Calculated properties

Pt5 Ta4 [#139] by vdW-DF3-opt1 (remark: doubtful: it includes the strain energy of another functional's geometry) -> formation energy from the elements -0.5 eV per atom
Co1 Ni2 V3(110) slab [#123], film 3.5 angstroms in thickness by HSE06 -> work function Φ 4.2 eV
Al3 As2 P1(100) slab [#5], film 5.9 angstroms in thickness by PBEsol -> computed direct band gap 0.250 eV
Hg1 In6 Te4 [#2] by MACE-MPA-0 (machine-learned potential) -> incompressibility 24 GPa
Ca1 Co4 In6 [#121] by HSE06 -> net magnetization 0.6 μB per atom
Ag1 Al7 [#123], neutral Al vacancy defect (v(Al)) (site 4 of 4), supercell of 32 atoms by r2SCAN -> electronic density of states near the Fermi level (within about 0.4 eV) 0.364 states/eV per atom
Ba1 Ca1 Ga2 Si2 [#194], neutral Ga vacancy defect (v(Ga)), supercell of 36 atoms by PBEsol -> electronic density of states near the Fermi level (within about 0.4 eV) 0.385 states/eV per atom
Ac1 La1 Rb2 S4 [#10], I substitutional on S (I(S)) (next to 2 Ac, 1 La and 3 Rb), substituted fraction x = 1/16 by MACE-MPA-0+D3(BJ) (machine-learned potential) -> substitution energy 0.8 eV